We ran r2SCAN on a F interstitial adjacent to a Cl substitutional on O in baddeleyite (ZrO2) (charge-state-specific ground-state geometry) (remark: not checked against measurements) and found that its V_rel (q = -1, EF = VBM) is 11.4 Å³ and its relaxation volume of the defect with charge -1, electron chemical potential at the CBM is 11.3 Å³.

When a N interstitial in zircon-type ZrSiO4 (most stable configuration on the diffusion path) is calculated with HSE06 (remark: not checked against measurements), the V_rel (q = +3, EF = VBM) is 9.0 Å³ and the relaxation volume of the defect with charge +3, electron chemical potential at the CBM is 22.3 Å³.

We ran HSE06 on Mg on Si's site next to O on C's site in 4H-SiC (P63mc) (in its lowest form at each charge) (remark: not checked against measurements) and found that its V_rel (q = +1, EF = VBM) is 4.3 Å³, its relaxation volume of the defect with charge +1, electron chemical potential at the CBM is 4.6 Å³, its strain derivative of the defect formation energy, dE_f/dε, for biaxial tension in the (001) plane, q = +1, EF at the VBM is -153 meV/%, its strain sensitivity of the defect formation energy under [100] uniaxial tensile stress, signed minimum over orientations (q = +1, Fermi level at VBM) is -89 meV/% and its formation energy change per unit tensile strain under [100] uniaxial stress, highest value over orientations, q = +1, EF at the valence band maximum is -16 meV/%.

We ran HSE06 on a H interstitial adjacent to a Sc substitutional on Ga in GaN (charge-state-specific ground-state geometry) (remark: not checked against measurements) and found that its V_rel (q = -1, EF = VBM) is 9.0 Å³, its relaxation volume of the defect with charge -1, electron chemical potential at the CBM is 2.9 Å³, its strain derivative of the defect formation energy, dE_f/dε, for biaxial tension in the (001) plane, q = -1, EF at the VBM is -139 meV/%, its strain sensitivity of the defect formation energy under [100] uniaxial tensile stress, signed minimum over orientations (q = -1, Fermi level at VBM) is -50 meV/% and its formation energy change per unit tensile strain under [100] uniaxial stress, highest value over orientations, q = -1, EF at the valence band maximum is -42 meV/%.

We ran r2SCAN on P bound to the Ni vacancy in Ni2Si (No. 62) (minimum-energy V_Ni site, P neighbors: 8 Ni, one Si relocated to give Si_Ni + V_Si) (remark: rough, from a coarse k-mesh) and found that its Ω_rel is 3.2 Å³.

When a Li interstitial adjacent to a Sc substitutional on Hf in monoclinic HfO2 (charge-state-specific ground-state geometry) is calculated with HSEsol (remark: not checked against measurements), the V_rel (q = +1, EF = VBM) is 1.1 Å³ and the relaxation volume of the defect with charge +1, electron chemical potential at the CBM is 2.9 Å³.

When an Al substitutional on Sn adjacent to an Al substitutional on Sn in rutile SnO2 (charge-state-specific ground-state geometry) is calculated with DD-r²SCAN (remark: not checked against measurements), the V_rel (q = -1, EF = VBM) is -13.5 Å³ and the relaxation volume of the defect with charge -1, electron chemical potential at the CBM is -22.1 Å³.

We ran DD-r²SCAN on a Si substitutional on Ga adjacent to a Fe substitutional on Ga in β-Ga2O3 (No. 12) (charge-state-specific ground-state geometry) (remark: not checked against measurements) and found that its V_rel (q = +1, EF = VBM) is -2.5 Å³ and its relaxation volume of the defect with charge +1, electron chemical potential at the CBM is 4.7 Å³.

We ran r2SCAN on a Na substitutional on Zn adjacent to an Ag substitutional on Zn in ZnO (charge-state-specific ground-state geometry) (remark: the pair may not be bound; not checked against measurements) and found that its V_rel (q = -2, EF = VBM) is 10.6 Å³, its relaxation volume of the defect with charge -2, electron chemical potential at the CBM is 7.3 Å³, its strain derivative of the defect formation energy, dE_f/dε, for biaxial tension in the (001) plane, q = -2, EF at the VBM is -108 meV/% and its dE_f/dε (uniaxial stress ∥ [100], tensile ε > 0, q = -2, EF = E_VBM) is -28 meV/%.

We ran HSE06 on a C interstitial in alpha-Al2O3 (most stable configuration on the diffusion path) (remark: depends on the cell's size; a rival form or path lies close; not checked against measurements) and found that its V_rel (q = +4, EF = VBM) is 13.4 Å³ and its relaxation volume of the defect with charge +4, electron chemical potential at the CBM is 46.3 Å³.

We ran r2SCAN on an Au substitutional on Zn in sphalerite (ZnS) (charge-state-specific ground-state geometry) (remark: the spin is unsure; not checked against measurements) and found that its V_rel (q = +1, EF = VBM) is 7.0 Å³, its relaxation volume of the defect with charge +1, electron chemical potential at the CBM is 16.4 Å³, its lowest (most negative or least positive) strain derivative of the formation energy among defect orientations, (001) biaxial tension, charge state +1, Fermi level at the valence band maximum is -59 meV/%, its (dE_f/dε_∥)_max over orientations, (001) biaxial strain, tension positive, q = +1, EF = E_VBM is -12 meV/%, its strain sensitivity of the defect formation energy under [110] uniaxial tensile stress, signed minimum over orientations (q = +1, Fermi level at VBM) is -57 meV/% and its formation energy change per unit tensile strain under [110] uniaxial stress, highest value over orientations, q = +1, EF at the valence band maximum is -3 meV/%.

When H trapped at a vacancy of N in Ta4N5 (I4/m) (the lowest of the inequivalent N sites, H next to 5 Ta) is calculated with r2SCAN (remark: rough, from a coarse k-mesh), the Ω_rel is 0.2 Å³.

When Cd on In's site next to P on In's site in zinc-blende InP (F-43m) (in its lowest form at each charge) is calculated with r2SCAN, the V_rel (q = +1, EF = VBM) is -15.7 Å³, the relaxation volume of the defect with charge +1, electron chemical potential at the CBM is -2.0 Å³, the lowest (most negative or least positive) strain derivative of the formation energy among defect orientations, (001) biaxial tension, charge state +1, Fermi level at the valence band maximum is 51 meV/%, the (dE_f/dε_∥)_max over orientations, (001) biaxial strain, tension positive, q = +1, EF = E_VBM is 65 meV/%, the strain sensitivity of the defect formation energy under [110] uniaxial tensile stress, signed minimum over orientations (q = +1, Fermi level at VBM) is 23 meV/% and the formation energy change per unit tensile strain under [110] uniaxial stress, highest value over orientations, q = +1, EF at the valence band maximum is 32 meV/%.

We ran DD-r²SCAN on La on Hf's site next to a vacancy of O in HfSiO4 (I41/amd) (in its lowest form at each charge) (remark: not checked against measurements) and found that its V_rel (q = -1, EF = VBM) is 12.4 Å³, its relaxation volume of the defect with charge -1, electron chemical potential at the CBM is 8.5 Å³, its strain derivative of the defect formation energy, dE_f/dε, for biaxial tension in the (001) plane, q = -1, EF at the VBM is -249 meV/%, its strain sensitivity of the defect formation energy under [100] uniaxial tensile stress, signed minimum over orientations (q = -1, Fermi level at VBM) is -151 meV/% and its formation energy change per unit tensile strain under [100] uniaxial stress, highest value over orientations, q = -1, EF at the valence band maximum is -85 meV/%.

When interstitial N next to a vacancy of Lu in LuSi (Cmcm) (in a hole beside the vacant site) is calculated with r2SCAN (remark: probably only metastable against splitting into two defects), the defect relaxation volume (192-site supercell) is 0.2 Å³, the separation between the defect atom and its nearest Si neighbour is 1.92 Å, the d(N–vac) is 2.13 Å and the Q_Bader(N), defect atom is -2.07 e.

When Mn on B's site in cubic BAs (F-43m) (in its lowest form at each charge) is calculated with r2SCAN (remark: not checked against measurements), the V_rel (q = -1, EF = VBM) is 17.3 Å³, the relaxation volume of the defect with charge -1, electron chemical potential at the CBM is 18.4 Å³, the strain derivative of the defect formation energy, dE_f/dε, for biaxial tension in the (001) plane, q = -1, EF at the VBM is -233 meV/% and the dE_f/dε (uniaxial stress ∥ [110], tensile ε > 0, q = -1, EF = E_VBM) is -115 meV/%.

We ran r2SCAN on B bound to the Co vacancy in CoSi (No. 198) (B with 3 Co and 4 Si neighbors) (remark: rough, from a coarse k-mesh) and found that its Ω_rel is 2.2 Å³.

We ran HSE06 on a vacancy of Si next to interstitial Li in diamond cubic Si (Fd-3m) (in its lowest form at each charge) (remark: the spin is unsure) and found that its V_rel (q = +1, EF = VBM) is 5.3 Å³, its relaxation volume of the defect with charge +1, electron chemical potential at the CBM is 2.4 Å³, its strain derivative of the defect formation energy, dE_f/dε, for biaxial tension in the (001) plane, q = +1, EF at the VBM is -41 meV/%, its strain sensitivity of the defect formation energy under [110] uniaxial tensile stress, signed minimum over orientations (q = +1, Fermi level at VBM) is -58 meV/% and its formation energy change per unit tensile strain under [110] uniaxial stress, highest value over orientations, q = +1, EF at the valence band maximum is 20 meV/%.

When a Ta substitutional on Ge in rutile GeO2 (No. 136) (charge-state-specific ground-state geometry) is calculated with DD-r²SCAN (remark: not checked against measurements), the relaxation volume ΔV_rel of the 0 charge state is 8.3 Å³.

We ran r2SCAN on an O substitutional on As adjacent to Ga on the As site in GaAs (charge-state-specific ground-state geometry) (remark: the spin is unsure) and found that its V_rel (q = +1, EF = VBM) is -9.3 Å³, its relaxation volume of the defect with charge +1, electron chemical potential at the CBM is 8.5 Å³, its lowest (most negative or least positive) strain derivative of the formation energy among defect orientations, (001) biaxial tension, charge state +1, Fermi level at the valence band maximum is -22 meV/%, its (dE_f/dε_∥)_max over orientations, (001) biaxial strain, tension positive, q = +1, EF = E_VBM is 88 meV/%, its strain sensitivity of the defect formation energy under [110] uniaxial tensile stress, signed minimum over orientations (q = +1, Fermi level at VBM) is -50 meV/% and its formation energy change per unit tensile strain under [110] uniaxial stress, highest value over orientations, q = +1, EF at the valence band maximum is 108 meV/%.

When a Si substitutional on Al adjacent to a Li substitutional on Al in AlN (charge-state-specific ground-state geometry) is calculated with DD-r²SCAN (remark: the spin is unsure; not checked against measurements), the V_rel (q = +1, EF = VBM) is 1.0 Å³, the relaxation volume of the defect with charge +1, electron chemical potential at the CBM is 8.0 Å³, the strain derivative of the defect formation energy, dE_f/dε, for biaxial tension in the (001) plane, q = +1, EF at the VBM is 51 meV/%, the strain sensitivity of the defect formation energy under [100] uniaxial tensile stress, signed minimum over orientations (q = +1, Fermi level at VBM) is 7 meV/% and the formation energy change per unit tensile strain under [100] uniaxial stress, highest value over orientations, q = +1, EF at the valence band maximum is 41 meV/%.

We ran r2SCAN on Cl at a vacancy of Cu near Cu on Al's site in Cu2Al3 (No. 164) (replacing one 1a Al atom) and found that its defect relaxation volume (180-site supercell) is 13.7 Å³ and its separation between the defect atom and its nearest Al neighbour is 2.18 Å.

We ran r2SCAN on a Mo substitutional on In adjacent to a Ga substitutional on In in bixbyite In2O3 (No. 206) (charge-state-specific ground-state geometry) (remark: not checked against measurements) and found that its V_rel (q = +1, EF = VBM) is -11.9 Å³ and its relaxation volume of the defect with charge +1, electron chemical potential at the CBM is -6.5 Å³.

When I interstitial migration in RhSi (No. 62) (ground state I on a Si site with the Si kicked out, highest saddle point for migration along [010], I coordinated by 5 Rh and 4 Si, host Rh and Si displaced from lattice sites) is calculated with r2SCAN (remark: rough, from a coarse k-mesh), the Ω_rel is 34.1 Å³.